{"formula": "single Hf adatom at a close-packed step of V(110)", "xc": "transition-state theory on r²SCAN+rVV10 with PBEsol's prefactor", "remark": "this method missed its lab check on barriers; the prefactor is assumed, and may be tenfold off", "frequency per pathway of exchange descent at the step edge at 25 °C [s⁻¹]": 540000, "frequency per pathway of exchange descent at the step edge at 100 °C [s⁻¹]": 1e+07, "frequency per pathway of exchange descent at the step edge at 250 °C [s⁻¹]": 3e+08, "frequency per pathway of exchange descent at the step edge at 400 °C [s⁻¹]": 2e+09}
{"formula": "single Co adatom at an A step (with a square microfacet) of Re(0001)", "xc": "transition-state theory on r²SCAN+rVV10", "remark": "this method missed its lab check on barriers; functionals disagree on its spin; the prefactor is assumed, and may be tenfold off", "frequency per pathway of exchange descent at the step edge at 25 °C [s⁻¹]": 1400, "frequency per pathway of exchange descent at the step edge at 100 °C [s⁻¹]": 110000, "frequency per pathway of exchange descent at the step edge at 250 °C [s⁻¹]": 1.5e+07, "frequency per pathway of exchange descent at the step edge at 400 °C [s⁻¹]": 2.2e+08}
{"formula": "single Cr adatom at an A step (with a square microfacet) of Ag(111)", "xc": "transition-state theory on PBEsol with r²SCAN+rVV10's prefactor", "remark": "the same calculation in r2SCAN+rVV10 missed its lab check on barriers; the prefactor is assumed, and may be tenfold off", "frequency per pathway of exchange descent at the step edge at 25 °C [s⁻¹]": 3.8e+06, "frequency per pathway of exchange descent at the step edge at 100 °C [s⁻¹]": 5.1e+07, "frequency per pathway of exchange descent at the step edge at 250 °C [s⁻¹]": 9.9e+08, "frequency per pathway of exchange descent at the step edge at 400 °C [s⁻¹]": 5.1e+09}
{"formula": "single Ni adatom at a triangular-microfacet step edge (B step) on the (111) face of Al", "xc": "transition-state theory on PBEsol with r²SCAN+rVV10's prefactor", "remark": "the same calculation in r2SCAN+rVV10 missed its lab check on barriers; the adatom is metastable, as it's lower once it enters or rearranges the surface; the prefactor is assumed, and may be tenfold off; only a scale, as the barrier is under 3 kT", "frequency per pathway of exchange descent at the step edge at 25 °C [s⁻¹]": 2.7e+12, "frequency per pathway of exchange descent at the step edge at 100 °C [s⁻¹]": 2.8e+12, "frequency per pathway of exchange descent at the step edge at 250 °C [s⁻¹]": 3e+12, "frequency per pathway of exchange descent at the step edge at 400 °C [s⁻¹]": 3.1e+12}
{"formula": "single Ti adatom at an A step (with a square microfacet) of Rh(111)", "xc": "transition-state theory on r²SCAN+rVV10 with PBEsol's prefactor", "remark": "this method missed its lab check on barriers; the slab's magnetism may be an artefact; the prefactor is assumed, and may be tenfold off", "frequency per pathway of exchange descent at the step edge at 25 °C [s⁻¹]": 4.1e+06, "frequency per pathway of exchange descent at the step edge at 100 °C [s⁻¹]": 6.2e+07, "frequency per pathway of exchange descent at the step edge at 250 °C [s⁻¹]": 1.4e+09, "frequency per pathway of exchange descent at the step edge at 400 °C [s⁻¹]": 7.7e+09}